First-principles data

MgPuCl₆ [C2/m, monoclinic] by HSE06 -> calculated band gap 2.6 eV
Dy3CoGaSe7 [P63] by HSE06 (remark: 4f levels left out) -> calculated band gap 2.3 eV
C₉H₁₅N₅O₃ [P-1, triclinic] by HSE06 -> calculated band gap 3.0 eV
C22H22N6O4 [P-1] by HSE06 -> calculated band gap 3.6 eV